Computed values

With MACE-MPA-0 (machine-learned potential), we obtain for FePt$_2$Pd$_6$ [No. 12] a lowest zone-center optical phonon frequency (negative if imaginary) of 76.54 1/cm.

Calculations on NiMo [No. 221] with PBEsol (remark: without LO-TO splitting) yield a maximum zone-center phonon frequency (no LO-TO splitting) of 62 1/cm.

With HSE06, we obtain for Fe$_2$Pt [No. 164] (under 20 GPa) a density of states within about 0.2 eV of the Fermi energy of 0.379 states/eV per atom, a spin polarization around the Fermi energy of -41.82 % and a maximum site-projected spin moment of 3.373 Bohr magnetons.

Calculations on NiCoAl$_2$ [No. 123] with LDA+SOC yield a density of states within about 0.2 eV of the Fermi energy of 0.673 states/eV per atom, a maximum site-projected spin moment of 0.139 Bohr magnetons and a maximum absolute site-resolved orbital moment m$_{orb}$ of 0.006 Bohr magnetons.

Calculations on TiIr5 [F-43m] with PBEsol yield a density of states within about 0.2 eV of the Fermi energy of 1.466 states/eV per atom.

Calculations on Cr2Pd3Pt3 [Fmmm] (no spin) with LDA yield a density of states within about 0.4 eV of the Fermi energy of 1.769 states/eV per atom.

With HSE06, we obtain for Co9AgCu2 [P-1] a net spin moment of 1.4 μB per atom.

With MACE-MPA-0 (machine-learned potential), we obtain for Hf$_4$Ni$_3$ [No. 191] a stiffness matrix element C44 of 42.64 GPa, a ν$_H$ of 0.311, a polycrystalline longitudinal sound velocity of 4.124 km/s, a polycrystalline transverse sound velocity of 2.161 km/s and an elastic Debye temperature θ$_D$ of 281.3 K.